| Compound | Space group | Case | Method | Remark | Result |
|---|---|---|---|---|---|
| Ba2S2SiTe2 | No. 11 | (001) surface plane, Ba-terminated, with Te beneath, from the bulk band edges | r2SCAN+rVV10 | - | valence band maximum below the vacuum level 3.8 eV |
| α-tin monoselenide | - | Sn on the Se site (Sn_Se) | HSE06 | - | acceptor ionization energy (0/-) 0.60 eV; E_CBM - E(0/-) 0.45 eV; E(-/2-) - E_VBM 0.73 eV; E_CBM - E(-/2-) 0.31 eV |
| S3SeSi2 | No. 8 | Se vacancy (V_Se) | r2SCAN+rVV10 with HSE06 band edges | - | N_unpaired (q = 0) 0.00; N_unpaired (q = -1) 1 |
| CsPo2Sb | No. 14 | Ba dopant on a Cs site (Ba_Cs) | DD-RSH-CAM | - | E(+/0) - E_VBM 0.84 eV; donor ionization energy (+/0) 0.00 eV |
| Si (silicon) | - | complex formed by a Co interstitial and C on a lattice site (Co_i–C_Si) | HSE06 | shallow levels aren't counted | maximum stable charge 1 e; lower limit of the stable charge-state range 0 e |
| ZrCoBi | F-43m | (110) surface, ending in ZrCoBi over ZrCoBi | r²SCAN | - | computed surface bandgap E_g 0.38 eV |
| Zr0.1Hf0.9Se3 | No. 11 | substitutionally disordered alloy | HSE06 | - | computed band gap with SOC 0.91 eV; computed lowest direct bandgap 1.31 eV; computed band-gap bowing -0.10 eV |
| HgCdO2 | C2/m | - | r2SCAN with HSE06 band edges | The perfect crystal gains by a distortion that a defect or a carrier set off in the larger supercell, so it is probably unstable at 0 K, and these numbers are for the undistorted form | Fermi-level limit for hole doping measured upward from the top of the valence band -0.13 eV; n-type doping limit below the CBM -1.10 eV |
| zirconium chromium silicide (Zr2Cr4Si5) | No. 72 | (010) surface plane, Si-terminated, with Cr beneath | r²SCAN | - | surface energy 1.9 J/m^2 |
| vanadium molybdenum arsenide (VMoAs2) | No. 26 | (001) surface plane, As-terminated, with Mo beneath and, on the other side, As-terminated, with V beneath | r²SCAN | - | average surface energy of the two slab faces 1.90 J/m^2; mean direction-averaged surface stress (tensile positive) 1.3 N/m |
| Cu2GeHgS2Se2 | No. 5 | Pm dopant on a Hg site (Pm_Hg) | r2SCAN with HSE06 band edges | 4f levels left out | E(+/0) - E_VBM 0.75 eV; donor ionization energy (+/0) 0.01 eV |
| terbium rhodium silicide (TbRh2Si2) | No. 139 | (101) surface plane, terminated by a half layer of Tb, with Rh beneath | r²SCAN | - | surface energy 2.1 J/m^2 |
| huntite-type neodymium gallium borate | - | Nd vacancy (V_Nd), growth conditions giving the lowest defect formation energy | r2SCAN with HSE06 band edges | further charges may be stable | formation energy at the VBM for charge state +1 4.17 eV; formation energy at the VBM for charge state 0 5.91 eV; formation energy at the VBM for charge state -1 7.96 eV; formation energy at the VBM for charge state -2 8.58 eV; formation energy at the VBM for charge state -3 10.73 eV |
| AlSb0.636As0.364 | F-43m | random alloy | HSE06 | - | computed band gap E_g 1.8 eV |
| magnesium beryllium tin phosphide (MgBeSn2P4) | No. 82 | P vacancy (V_P), growth conditions giving the lowest defect formation energy | r2SCAN with HSE06 band edges | - | formation energy at the VBM for charge state +1 1.01 eV; formation energy at the VBM for charge state 0 1.56 eV; formation energy at the VBM for charge state -1 2.52 eV |
| TbNiAl2 | Cmcm | (010) surface, ending in Tb over 2 Al | r²SCAN | - | azimuthally averaged tensile surface stress 0.4 N/m |
| B-tantala | - | Ag interstitial (Ag_i) | r2SCAN with HSE06 band edges | further charges may be stable | E(3+/2+) - E_VBM 1.15 eV; E_CBM - E(3+/2+) 3.55 eV; E(2+/+) - E_VBM 1.40 eV; E_CBM - E(2+/+) 3.30 eV; E(+/0) - E_VBM 4.66 eV; donor ionization energy (+/0) 0.03 eV |
| thorium platinum germanide (ThPt2Ge2) | No. 129 | (112) surface plane, PtGe-terminated, with Th2Pt2Ge2 beneath | r²SCAN | - | workfunction 4.1 eV |
| half-Heusler HfPdSn | No. 216 | (100) surface plane, terminated by a half layer of Pd, with HfSn beneath | r²SCAN | - | azimuthally averaged tensile surface stress 1.9 N/m |
| strontium calcium rhodium silicide (SrCaRhSi) | No. 160 | - | r2SCAN+rVV10 | - | atomic volume 29 A^3/atom |
| CoP2 | P21/c | Si on P's site, site 4e at 0.34 0.63 0.13, in the growth that favours it most | r2SCAN with HSE06 band edges | - | formation energy with the Fermi level at midgap 0.91 eV |
| Ba4GeS8Si | No. 26 | (110) surface plane, terminated by 2 Ba, with S beneath | r2SCAN+rVV10 | - | azimuthally averaged tensile surface stress 0.1 N/m |
| α-quartz silicon dioxide | - | S dopant on an O site (S_O) | HSE06 | - | E(+/0) - E_VBM 1.55 eV; donor ionization energy (+/0) 6.23 eV |
| bismuth scandium sulfide (BiScS3) | No. 11 | Sc vacancy (V_Sc) | r2SCAN+rVV10 with HSE06 band edges | further charges may be stable | E(3+/+) - E_VBM 0.16 eV; E_CBM - E(3+/+) 1.65 eV; E(+/-) - E_VBM 0.42 eV; E_CBM - E(+/-) 1.39 eV; E(-/3-) - E_VBM 0.54 eV; E_CBM - E(-/3-) 1.28 eV |
| orthorhombic arsenic(V) oxide | - | H interstitial (H_i), reservoirs: phases into which the host would decompose | r2SCAN with HSE06 band edges | further charges may be stable | formation energy with the Fermi level at midgap 0.04 eV |
| barium ruthenium oxide (Ba5Ru2O10) | No. 194 | - | r²SCAN | - | magnetization M 0.0 μB/atom |
| Mg2CdZn2Te5 | I-4m2 | Co on Mg's site | r2SCAN+rVV10 with HSE06 band edges | - | emission FWHM at room temperature for hole capture in charge state -1 0.23 eV |
| hexagonal lithium phosphide | No. 194 | Li self-interstitial (Li_i) | DD-RSH-CAM | - | E(+/0) - E_VBM 1.65 eV; donor ionization energy (+/0) 0.04 eV |
| BS3Tl3 | No. 11 | B on the S site (B_S), 4f site at (0.25, 0.59, 0.18), at the chemical potential limit giving the lowest defect formation energy | r2SCAN with HSE06 band edges | - | formation energy with the Fermi level at midgap 3.72 eV |
| 1T-titanium diselenide | No. 164 | isolated Mn impurity | r2SCAN+rVV10 | it replaces Ti | solution energy at the solubility limit 0.21 eV; volume change -2.0 Å³ per solute atom; solute magnetic moment 3.2 Bohr magnetons |
| rutile stannic oxide | No. 136 | Ga dopant on a Sn site (Ga_Sn) | HSE06 | - | E(+/0) - E_VBM 0.36 eV; donor ionization energy (+/0) 2.48 eV; acceptor ionization energy (0/-) 0.68 eV; E_CBM - E(0/-) 2.16 eV |
| chalcopyrite AgGaSe2 | I-42d | Tm on Ag's site, in the growth that favours it most | r2SCAN+rVV10 with HSE06 band edges | further charges may be stable | formation energy with the Fermi level at midgap 1.80 eV |